Crystal	Method	Interlayer distance at the interface [angstrom]
nickel (111) coating on strontium oxide (110) (rock salt structure)	r²SCAN+rVV10	2.35
aluminum (001) coating on strontium fluoride (111) (fluorite structure)	r²SCAN+rVV10	2.18
Na(110) on Sr2TiO4(001) (K2NiF4 structure)	r²SCAN+rVV10	2.53
tin (100) coating on TiO2-terminated barium titanate (001) (cubic perovskite structure)	r²SCAN+rVV10	2.34
Sn(100) on CaMoO4(001) (scheelite structure)	r²SCAN+rVV10	2.80
antimony (0001) coating on magnesium oxide (001) (rock salt structure)	r²SCAN+rVV10	3.34
Au(111) on Al2O3(100) (β-gallia structure)	r²SCAN+rVV10	2.98
CuAu (101) coating on ZrO2-terminated barium zirconate (001) (cubic perovskite structure)	r²SCAN+rVV10	2.33
iron (110) coating on sodium oxide (110) (antifluorite structure)	r²SCAN+rVV10	2.44
palladium (111) coating on yttrium fluoride (111) (β-YF3 structure)	r²SCAN+rVV10	2.06
Cr(110) on CaWO4(001) (scheelite structure)	r²SCAN+rVV10	1.61
Co(0001) on TiO2-ended SrTiO3(001) (cubic perovskite structure)	r²SCAN+rVV10	1.86
nickel (001) coating on lithium tantalate (11−20) (lithium niobate structure)	r²SCAN+rVV10	1.57
W(110) on Al2O3(11−20) (corundum structure)	r²SCAN+rVV10	1.63
silver (111) coating on magnesium tungstate (010) (wolframite structure)	r²SCAN+rVV10	2.60
indium (101) coating on magnesium tungstate (010) (wolframite structure)	r²SCAN+rVV10	2.82
Zn(0001) on ZnO(10−10) (wurtzite structure)	r²SCAN+rVV10	2.24
Sn(100) on YF3(111) (β-YF3 structure)	r²SCAN+rVV10	2.50
silver (111) coating on titanium dioxide (110) (rutile structure)	r²SCAN+rVV10	2.02